Simulation summary

Compound & Symmetry & Theory & Computed band gap [eV] \\
\hline
Sc$_{2}$CS & R-3m & hybrid DFT (HSE06) & 0.22 \\
C$_{11}$H$_{15}$N$_{3}$O$_{3}$ & P-1 & hybrid DFT (HSE06) & 3.80 \\
Ca$_{2}$Ag$_{3}$Cl$_{8}$ & C2/m & hybrid DFT (HSE06) & 0.65 \\
Cs2AgGaCl6 & Fm-3m & hybrid DFT (HSE06) & 2.30 \\